Calculations on an O atom (bonded to 2 In and 1 Ga; 3.25 Å from the defect) at an O vacancy (charge +2; the missing O was bonded to 3 In; nearest metals In at 2.3 Å, In at 2.6 Å, Ga at 2.9 Å, In at 3.3 Å and Ga at 3.4 Å) in a-In-Ga-O (cation ratio In:Ga = 2:1) with DFT (r2SCAN) (remark: such values missed their lab check; a learned potential made the glass; the sign means little, as η is near 1) yield a nuclear quadrupole coupling constant C_Q of ¹⁷O of -5.11 MHz and a quadrupole asymmetry parameter η of 0.99.
With DFT (r2SCAN), we obtain for an O atom (bonded to 1 In and 2 Ga; 3.93 Å from the defect) at an O vacancy (charge 0; the missing O was bonded to 1 In, 2 Ga and 1 Zn; nearest metals In at 1.6 Å, Ga at 2.0 Å, Zn at 2.1 Å, Ga at 2.2 Å and Zn at 3.6 Å) in amorphous In-Ga-Zn-O (In:Ga:Zn = 1:3:2) (remark: not checked against measurements; a learned potential made the glass; with the core hole its sign may differ) a ΔEB(O 1s, initial state) with respect to the pristine-film O average of 0.33 eV and an O 1s binding energy shift in the initial-state approximation, relative to the same atom without the defect of 0.07 eV.
With HSE06-D3(BJ)//r2SCAN+rVV10, we obtain for the reaction La* + 3 Cl* + N2H4(g) → La vacancy + LaCl3(N2H4)(g) at a top La atom (originally bonded to 8 Cl) on LaCl3 (10-10) (A = 1.96 nm² per surface cell) (remark: not checked against measurements) an overall reaction energy, normalized per atom removed of 3.82 eV.
With DD-RSH-CAM, we obtain for K on Mo's site in 3R-MoS2 in R3m a nearest-neighbour K–S distance, charge state -3 of 2.68 Å and a potassium displacement from the lattice site in the -3 charge state of 0.03 Å.
With harmonic transition-state theory on RPBE//rev-vdW-DF2, we obtain for (CH3)3CNH2(a) → CH3C(CH2)(CH3)NH2(a) + H(a) on the Mo(110) surface with a preadsorbed fluorine density of 10.7 atoms/nm² (lateral cell area: 1.12 nm²) (remark: the layer has a lower arrangement that the search missed; the layer rearranges into a higher form than its reference, and a lower one may exist; any barrier to entering the layer is left out; may be too fast, as any rise to the separated fragments isn't counted) a log10(reaction probability per collision from the gas) at 300 °C, site blocking by the layer ignored of -12.5.
Calculations on nitrogen substituting for oxygen adjacent to nitrogen substituting for oxygen (N_O–N_O) in C-type O3Y2 (charge +3, C1 symmetry, local vibrational mode: the only one, mainly a stretch of N-N) with DFT (r2SCAN) (remark: its lab check passed, but had no case like this) yield a harmonic wavenumber shift Δν for double ¹⁵N-for-¹⁴N substitution of the defect's two nitrogen atoms of -63.6 1/cm.
Calculations on the band of the antisymmetric deformation of CH3 bonded to N (mixed with the umbrella of CH3 bonded to N; 17 modes per cell) at the reacting site after the step Hf(NMe2)4 → Hf(NMe2)3* + NMe2* on GaN(10-10) (bare) (A_cell = 1.0 nm²) with rev-vdW-DF2 (remark: not checked against measurements; the product may have lower forms) yield an IIR per cell (E ⊥ surface) of 18 km/mol.
With r2SCAN+rVV10 on rev-vdW-DF2 geometries, we obtain for an ordered monolayer of the aminosilane C15H33NSi (O-H* + R-SiMe2(NMe2) → O-SiMe2R* + HNMe2, R = undec-10-enyl) on 4H-polytype SiC(0001) with every topmost Si atom bearing one OH (2.44 molecules/nm², 1 per cell) (remark: this kind of calculation missed its lab check; on the hexagonally stacked one of this polytype's two terraces; such changes were mostly too negative; the uncoated slab has two close forms, which differ in work function) a change in work function after coating, taken as the vacuum-level step with band bending neglected of 0.02 eV.
Calculations on an Al atom (bonded to 3 C, and to F of the surface) of intact adsorbed AlMe3 on β-Si3N4(0001) with 6.0 F and 6.0 NH per nm² (coverage 0.67 per nm²) with r2SCAN ΔSCF on r2SCAN+rVV10 geometries (remark: not checked against measurements; at best metastable, as a reacted form is lower) yield an Al 2p3/2 CLS (ref. Al bonded to 3 C in TMAl gas) of -1.42 eV, an initial-state term of the Al 2p3/2 BE shift, ref. Al bonded to 3 C in gaseous AlMe3 of -0.49 eV and a ΔEFS, final-state Al 2p3/2 shift relative to Al with 3 C neighbours in free trimethylaluminium of -0.93 eV.
With RPBE//rev-vdW-DF2, we obtain for Al(CH3)2Cl adsorbed on Al-terminated θ-CuAl2(001) precovered with 2.2 dmap per nm² (1.83 nm² cell, dmap: 1-dimethylamino-2-propoxide) (remark: the same calculation in rev-vdW-DF2 missed its lab check on clean surfaces; the surface itself rearranges; the clean surface's cell may differ in width; it binds differently on the clean surface) a change in adsorption energy relative to the clean surface (positive = weaker binding) of 0.16 eV.
With r2SCAN+rVV10, we obtain for sphalerite-type ZnS with Mg occupying 33.3% of the cation sublattice (fully relaxed, single Zn32Mg16S48 SQS) a Q_Bader(Zn), mean of 0.97 e, a Q_Bader(Mg), mean of 1.67 e and a Q_Bader(S), mean of -1.20 e.
Calculations on lanthanum substituting for boron (La_B) in zinc-blende BP (charge state +1, 1 unpaired electron, off-center La, free-carrier scattering neglected) with r2SCAN + T-matrix and Boltzmann transport (remark: this method missed its lab check on dopants that give free carriers; leaves out scattering by the defect's spin or reorientation; rough, as its electronic state depends on the k-points; rough, as an atom is too loosely held to be harmonic) yield a defect density required to reduce the lattice thermal conductivity by 10% at 300 K of 1.2e+18 per cm³ and a defect density required to reduce the lattice thermal conductivity by 50% at 300 K of 1.7e+19 per cm³.
Calculations on the aqueous-phase reaction of OH⁻ and N(CH3)4⁺ with the silicon cluster model Si(SiH3)3-SiH3 that breaks the Si–Si bond (microsolvated by 3 additional H2O, c(preassociated etchant) = 1 mol/L, associative path) with ωB97M-V/SMD//B3LYP-D4 (remark: this method missed its lab check) yield a gas-phase ΔEel part of the activation Gibbs energy at 25 °C of -77.7 kJ/mol, a continuum solvation contribution to ΔG‡ at 25 °C of 72.4 kJ/mol, a ΔZPE‡ at 25 °C of 8.0 kJ/mol, a thermal enthalpy term in the activation free energy at 25 °C of 0.1 kJ/mol and a contribution of the entropy of activation to ΔG‡ at 25 °C (−TΔS‡) of 56.7 kJ/mol.
With LAK ΔSCF on r2SCAN geometries, we obtain for an O atom (neighbours Ga at 1.86 Å (which has 4 O), Ga at 1.90 Å (5 O), Ga at 2.02 Å (6 O)) in am-Ga2O3 (defect-free quenched configuration #8) (remark: not checked against measurements; a learned potential made the glass) an O 1s binding energy relative to the average for oxygen in the defect-free film of 0.00 eV.
Calculations on the reaction IrCp(CO)2* + O* → Ir(cyclo[CCHCHCHCH])(CO)2* + OH* on Ir(111) precovered with 5.0 O per nm² (lateral cell area: 1.61 nm²) with harmonic transition-state theory on RPBE//rev-vdW-DF2 (remark: an adsorbate's ring lies on the surface, and has nearly left its metal; may be too fast, as any rise to the separated fragments isn't counted) yield a log10 of the forward rate constant in s⁻¹ at 200 °C, per site at unit coverages of 4.8, a log10 of the forward rate constant in s⁻¹ at 300 °C, per site at unit coverages of 6.4 and a log10 of the forward rate constant in s⁻¹ at 400 °C, per site at unit coverages of 7.5.
Calculations on Mg-doped polar orthorhombic Hf0.5Zr0.5O2 (Pca2₁) with Mg on 6.25% of cation sites and charge-compensating vacancies on 3.12% of O sites (biaxially strained (0%) (001) film, single Hf15Zr15Mg2O62 SQS, coherent polarization reversal, O-crossing path through Pbcm (cation planes traversed)) with DFT (r2SCAN) (remark: not checked against measurements) yield an energy barrier to polarisation reversal, ΔEb of 169.7 meV per formula unit, an energy of the polarization-reversed state with respect to the starting state, for a fixed dopant arrangement of 18.6 meV per formula unit and a switched charge density along c divided by two (Ps) of 70.0 μC cm⁻².
Calculations on an O atom (bonded to 3 In and 1 Zn; 2.98 Å from the defect) at interstitial H (charge +1; as a hydroxyl; nearest metals Zn at 2.2 Å, In at 2.6 Å, In at 2.7 Å, In at 2.7 Å and In at 2.9 Å) in amorphous In-Zn oxide (In:Zn = 1:1) with LAK on r2SCAN geometries (remark: such values missed their lab check; a learned potential made the glass) yield a nuclear quadrupole coupling constant C_Q of ¹⁷O of 3.19 MHz.
Calculations on interstitial F in a stack of amorphous Ta2O5 between TiN(001) electrodes with 5.2 more O per nm² (2.0 Å from the electrode's outer plane at interface 1, 8.6×10¹³ per cm²) with DFT (PBEsol) (remark: one site in one model; only its sign was checked against measurements) yield a change in the barrier to electrons at the gate electrode (positive when the effective work function goes up) of 0.15 eV.
With RPBE//r2SCAN+rVV10, we obtain for the reaction N-H* + SiH3(NiPr2) → N-SiH3* + HNiPr2 (first ligand exchange) on AlN (10-10) surface, NH2:Al = 1:1 and H:N = 1:1 in the top layer, NH2 on Al and H on N (lateral cell area of 0.93 nm²) (remark: r2SCAN+rVV10 missed its lab check on barriers; a higher saddle may lie on the way) an Ea, largest rise from a local minimum to a saddle point of 1.51 eV, a TS energy vs. separated reactants of 1.90 eV and a reverse barrier (largest rise from a minimum to a saddle) of 1.54 eV.
With DFT (r2SCAN), we obtain for H_i in a-In-Mg-Zn-O (In:Mg:Zn = 3:1:2) (q = +1, H attached to an O that binds In at 2.20 Å, In at 2.22 Å and Mg at 2.22 Å, with the second-nearest O 2.03 Å from H) (remark: a learned potential made the glass; this method's wavenumbers just missed their lab check) a harmonic wavenumber of the O–H stretching mode of 3486 1/cm, an O-H bond length of 0.978 Å and a QTAIM charge of H of 0.59 e.
With rev-vdW-DF2, we obtain for a 4-atom Re cluster on monolayer 1T-HfS2 (lowest form found, unreacted with the surface) (remark: the same calculation in r2SCAN+rVV10 missed its lab check; rests on an intact structure that is metastable against reacting with the surface; a cluster reacted with the surface in this method; the flat form isn't level) a per-atom dissociation energy of the supported cluster into isolated adatoms of 0.69 eV, an excess energy per atom relative to the bulk metal of 3.11 eV, an Eb/n relative to isolated gas-phase atoms (positive = bound) of 4.97 eV and an energy cost of dividing into two surface-bound clusters with 2 and 2 atoms of 3.75 eV.
With rev-vdW-DF2, we obtain for an ordered monolayer of C6H6O (R-OH → RO* + ½ H2, R = phenyl) on bare Ni(111) (remark: this kind of calculation missed its lab check; at one density or more, a ring has leant over, and binds through its carbons) an energetically most favorable coverage on a per-molecule basis (out of 3.21, 3.85 and 4.81) of 3.85 molecules/nm².
With B2GP-PLYP-D3(BJ)//ωB97X-D3(BJ), we obtain for the gas-phase dissociative ionization e⁻ + MnCp(CO)(NH3) → MnCp(CO)⁺ + NH3 + 2 e⁻ (remark: not checked against measurements; a ground state's spin is unsure; spin-contaminated) a thermodynamic threshold energy at 0 K of 6.30 eV.
Calculations on silicon substituting for lanthanum (Si_La) in hexagonal La2O3 in P-3m1 (overall spin moment 1 μB when the defect charge is 0, 0 μB when it is -1, metastable arrangement when it is -1) with DFT (r2SCAN) (remark: one charge is never the lowest (negative U); depends on the cell's size; this method missed its lab check) yield a (0/-1) charge transition level above the VBM of 4.11 eV and a (0/-1) charge transition level below the CBM of 0.11 eV.
Calculations on SiH2I2(a) → SiH2I(a) + I(a) on Si-terminated t-MoSi2(112) predosed to a coverage of 6.5 Br atoms/nm² (lateral cell area: 1.24 nm²) with optB88-vdW//rev-vdW-DF2 (remark: the same calculation in rev-vdW-DF2 missed its lab check on clean surfaces' barriers; the layer has a lower arrangement that the search missed; the barrier may be too high, as the path starts above the reactants' lowest state; the surface itself rearranges; the layer rearranges into a higher form than its reference, and a lower one may exist; it binds differently on the clean surface) yield a change in transition-state energy from the clean surface, with both energies relative to the gas of 2.07 eV.
Calculations on a surface Ga atom (bonded to 3 O, and to O of the adsorbate; 1.5 Å below the adsorbate-free surface's top heavy atom) beside the adsorbed product of the step O-Ta(NtBu)(NEt2)2* + H2O → O-Ta(NtBu)(NEt2)(OH)* + HNEt2 (earlier: Ta(NtBu)(NEt2)3 binds at O-H and loses NEt2 as HNEt2) on amorphous InGaZnO4 with 6.9 OH per nm² (coverage 0.86 per nm²) with HSE06 ΔSCF on r2SCAN+rVV10 geometries (remark: its lab check passed, but had no case like this; one small patch, and a learned potential made the glass; the surface is metastable, as it has a lower form; its calibration, in a metal, may not carry over; the product may have lower forms) yield a Ga 2p3/2 binding energy (referenced to the vacuum level of the adsorbate-free surface, calibrated to one measured line) of 1122.41 eV.
With HSE06 on r2SCAN geometries, we obtain for an In atom (bonded to 6 O; 3.68 Å from the defect) at an O vacancy (charge +2; the missing O was bonded to 4 In; nearest metals In at 2.3 Å, In at 2.4 Å, In at 2.5 Å, In at 2.8 Å and Zn at 3.4 Å) in a-In-Zn-O (cation ratio In:Zn = 2:1) (remark: such values missed their lab check, which had only other elements; a learned potential made the glass) a ¹¹⁵In quadrupolar coupling constant C_Q of -279 MHz.
Calculations on NNb in Fm-3m (under isotropic tensile stress) with DFT (PBEsol) (remark: in r2SCAN the structure is unstable, or nearly so, even before it's strained) yield a hydrostatic tensile stress at a mean linear strain of 0.8% of 7.58 GPa, a hydrostatic tensile stress at a mean linear strain of 2% of 17.4 GPa, a hydrostatic tensile stress at a mean linear strain of 4% of 30.3 GPa, a hydrostatic tensile stress at a mean linear strain of 6% of 39.5 GPa, a hydrostatic tensile stress at a mean linear strain of 8% of 46.0 GPa and a hydrostatic tensile stress at a mean linear strain of 10% of 50.3 GPa.
Calculations on vanadium substituting for tin in tetragonal rutile O2Sn (charge 0, spin 1/2, about D2h symmetry, nucleus: V with 6 O at 1.95 to 1.97 Å, part of the defect and with the most spin) with DD-PBE0 on HSE06 geometries yield a site spin magnetisation (Voronoi-cell integration) of 1.005 electrons.
With hybrid DFT (HSE06), we obtain for an O vacancy near the interface of SiO2 on Si3N4 (model 2) (4.2 Å deep in the a-SiO2 layer measured from interface 1, bonded to 2 Si) (remark: one site in one model; one charge is only metastable; this method missed its lab check) an ε(+1/0) − E_VBM, a-SiO2 of 0.44 eV and an energy from the +1/0 transition level up to the amorphous SiO2 CBM of 7.03 eV.
Calculations on the reaction Rh(CH2CHCH2)(CO)2* → Rh(CH2CCH2)(CO)2* + H* on Si-terminated MnP-type RhSi(011) (axes b < a < c) precovered with 3.8 CH2CHCH2 per nm² (lateral cell area: 1.58 nm²) with harmonic transition-state theory on RPBE//rev-vdW-DF2 (remark: the layer has a lower arrangement that the search missed; the surface itself rearranges; the barrier may be too low, as DFT didn't follow the whole path; may be too fast, as any rise to the separated fragments isn't counted; the reactant is unbound in this method, so this means little) yield a base-10 logarithm of the forward reaction rate constant in s⁻¹ at 200 °C of 1.2, a base-10 logarithm of the forward reaction rate constant in s⁻¹ at 300 °C of 3.4 and a base-10 logarithm of the forward reaction rate constant in s⁻¹ at 400 °C of 5.0.
Calculations on the aqueous reaction H2O2 + SiF(OH)2(CH2SiH3) → H2O + SiF(OH)2(OCH2SiH3) (undissociated molecules at 1 mol/L in pure water, no explicit solvent) with LC-ωPBE-D3(BJ)/SMD//B3LYP-D4 (remark: checked against only a few measurements) yield a free energy of reaction ΔGr (T = 25 °C) of -296.1 kJ/mol.